Computed values

film of CuMnAs (001) on InSbS3 (001)
functional: r2SCAN+rVV10
shortest distance across: 2.22 Å
interface dipole: -0.221 eV

PbS (100)/NiO (100) stack
functional: r2SCAN+rVV10 with HSE06 band edges
valence offset (film less substrate): 0.958 eV
conduction offset (film less substrate): -3.23 eV

film of PrMg (100) on YB4 (110)
functional: r2SCAN+rVV10
work of separation: 3.77 J/m²
shortest distance across: 2.71 Å
contact potential: -2.26 eV

film of monoclinic MoO2 (010) on TaSi2 (0001)
functional: r2SCAN+rVV10
work of separation: 2.49 J/m²
shortest distance across: 1.70 Å
contact potential: 1.86 eV

In(101) on CaO(001) (rock salt structure)
functional: r2SCAN+rVV10 with HSE06 band edges
electron barrier: 2.20 eV

Fm-3m HgF2(110) on C2/m Al2O3(100)
functional: r2SCAN+rVV10 with HSE06 band edges
valence offset (film less substrate): -0.916 eV
conduction offset (film less substrate): -5.07 eV

Pt (100)/Cu3NbSe4 (110) interface, fit 4
functional: r2SCAN+rVV10 with HSE06 band edges
remark: this method failed a lab check: a barrier's change between two metals on one substrate
electron barrier: 0.909 eV
hole barrier: 1.24 eV

Sn (100)–SrO (001) interface
functional: r2SCAN+rVV10
remark: this method failed a lab check: a work of adhesion's change between two substrates
work of separation: 0.670 J/m²
work of adhesion (at most twice the metal's surface energy): 0.672 J/m²
contact angle: 82.5 degrees

film of InTe (100) on Sr3Ti2O7 (001)
functional: r2SCAN+rVV10
shortest distance across: 2.09 Å
interface dipole: 1.74 eV

film of Al (110) on Bi2TeO5 (100), fit 2
functional: r2SCAN+rVV10
remark: this method failed a lab check: work of separation
work of separation: 1.07 J/m²

Fm-3m Cu(111) on Pm-3m BaZrO3(100)
functional: r2SCAN+rVV10 with HSE06 band edges
remark: this method failed a lab check: a barrier's change between two metals on one substrate
electron barrier: 1.46 eV
hole barrier: 3.21 eV

Pd(111) on TiN(110) (rock salt structure)
functional: r2SCAN+rVV10
work of separation: 3.69 J/m²
work of adhesion (at most twice the metal's surface energy): 3.69 J/m²
contact angle: 17.3 degrees
spacing: 2.06 Å